Calculated properties

clean InN(10-10) surface, reaction AlCl3(g) → AlCl2* + Cl* (dissociative adsorption; AlCl2 goes to the N atom and Cl to the In atom) at two bonded surface atoms (bare In and bare N), slab model with a 1.61 nm² lateral cell / r²SCAN+rVV10 (remark: the saddle may be that of another motion) / Al-N distance at the transition state (a bond that the reaction forms): 1.77 Å / Cl-In distance at the transition state (a bond that the reaction forms): 2.54 Å / Al-Cl distance at the transition state (a bond that the reaction breaks): 3.61 Å / lower bound on the transition state's imaginary frequency: 38 cm-1